DFT results

- WNiPt3 (C2/c): DFT (r2SCAN) 400–700 nm absorption cross section per volume of a sphere in water in the small-particle limit 7.7 μm²/μm³, 700–1350 nm absorption cross section per volume of a sphere in water in the small-particle limit 3.0 μm²/μm³
- TiWMn2 (P4/mmm): DFT (r2SCAN) 400–700 nm absorption cross section per volume of a sphere in water in the small-particle limit 6.7 μm²/μm³, 700–1350 nm absorption cross section per volume of a sphere in water in the small-particle limit 1.9 μm²/μm³
- Ba2N (P-3m1): r2SCAN+rVV10 400–700 nm absorption cross section per volume of a sphere in water in the small-particle limit 12 μm²/μm³, 700–1350 nm absorption cross section per volume of a sphere in water in the small-particle limit 8.6 μm²/μm³
- SrCa3GeSi3 (Pmm2): DFT (r2SCAN) 400–700 nm absorption cross section per volume of a sphere in water in the small-particle limit 9.8 μm²/μm³, 700–1350 nm absorption cross section per volume of a sphere in water in the small-particle limit 6.8 μm²/μm³